First-principles data

- initially bare cubic TaN(100), after replacing 2.6 N per nm² by 3 Cl each, removal of one surface atom as TaCl(g), 0.77 nm² cell: rev-vdW-DF2//r2SCAN+rVV10 (remark: not checked against measurements; an upper bound; r2SCAN+rVV10's magnetism here may be an artefact; the starting surface has a lower form) removal energy at the easiest site found, with any ligands taken from the surface 8.22 eV
- amorphous 2:1:3 indium-gallium-zinc oxide, Zn atom (bonded to 4 O at 1.92 to 2.06 Å), non-defective cell, melt-quench realization 7: HSE06 on r2SCAN geometries (remark: such values missed their lab check; a learned potential made the glass) ⁶⁷Zn quadrupolar coupling constant C_Q 24.6 MHz
- diamond-cubic germanium (#227), Bᵢ, charge state +1: HSE06 (partly with r2SCAN force constants) + T-matrix (remark: not checked against measurements; from a small supercell, whose images affect the defect strongly) frequency of the lowest phonon-scattering resonance, sharp or broad, determined from scattering phase shifts 2.6 THz
- O/TiN(111) (1 ML in bulk-continuation N sites, 1/3 of the O present as OH), Cl atom (in Cl5Si2; bonded to Si; one of 5 alike) of the adsorbed product of the step O-H* + Si2Cl6 → O-Si(SiCl3)Cl2* + HCl (SiCl3 = trichlorosilyl), areal coverage of 1.08 per square nanometer: r2SCAN on r2SCAN+rVV10 geometries (remark: an idealized termination; the product may have lower forms; the hole is probably overscreened in this small cell; a charge-transfer final state, so the main line may lie higher) QTAIM charge of Cl in the presence of the core hole, including the hole's charge -0.11 e, Bader electron gain ΔN of the adsorbate in response to core ionization (overestimates the transferred charge) 0.65
- SiH₄ on the Si-terminated PtSi(011) surface (axes b < a < c) with a precoverage of 5.7 F per nm², periodic surface cell of 1.58 square nanometres: rev-vdW-DF2 (remark: this method missed its lab check on clean surfaces; the surface itself rearranges; the layer rearranges into a lower form than its reference; it may split as it lands) adsorption energy ΔE_ads (exothermic negative) -0.25 eV, E_ads − E_ads(clean surface), positive if weaker -0.03 eV
- hexagonal lanthanum oxide, Zn_La, charge +2, spin 3/2, about C3v symmetry, nucleus: Zn with 4 O at 2.00 to 2.06 Å, part of the defect, 3.36 Å from the atom with the most spin: PBEsol on HSE06 geometries (remark: a lower, rearranged state exists; the ground state is unsure) zinc-67 nuclear quadrupole coupling constant (NQCC) 18.9 MHz, Voronoi atomic spin population ρ -0.006 electrons
- HfO₂ (polar orthorhombic Pca2₁) doped with Er on 6.25% of the cation sublattice and charge-balanced by vacancies on 1.56% of O sites, Hf₃₀Er₂O₆₃ SQS supercell, one configuration, matched to the polar phase's (111) plane at -2% biaxial strain, own lowest-energy orientation: DFT-PBEsol (remark: not checked against measurements) shortest edge length of the pseudo-cubic unit cell 5.008 angstrom, bpc (apc ≤ bpc ≤ cpc) 5.039 angstrom, length of the longest pseudocubic cell edge 5.192 angstrom
- HfO₂ (hafnium oxide) (#29), Al_Hf-V_O associate, charge +2, spin 1/2, on the O site with 4 Hf at a mean 2.18 Å, about C1 symmetry, nucleus: Hf with 7 O at 2.04 to 2.50 Å, 2.5 Å from the atom with the most spin: r2SCAN on HSE06 geometries (remark: the electron may be partly the host's own; the isotropic part lacks core polarization) Hf-177 isotropic HFCC -8.58 MHz, dipolar ¹⁷⁷Hf hyperfine coupling constant T (A∥ = a_iso + 2T) 0.36 MHz